Crystal  Space group  System  Method  Result
IrGe  Pnma  -  PBEsol + SOC  resistivity rise at 300 K 0.35 % per K; resistivity at 77 K 9.1 μΩ cm; resistivity of 8nm wire along best of three axes at 300 K 30 μΩ cm; current weighted mean free path at 300 K 2.8 nm; Drude lifetime at 300 K 5.5 fs; electronic thermal conductivity by Wiedemann Franz at 300 K 17 W/(m K)
CaAg2S2  P-3m1  holes  HSE06 + SOC  highest power factor over relaxation time (300 K) 16 ×10¹⁰ W/(m K² s); highest power factor over relaxation time (600 K) 42 ×10¹⁰ W/(m K² s); highest power factor over relaxation time (900 K) 70 ×10¹⁰ W/(m K² s)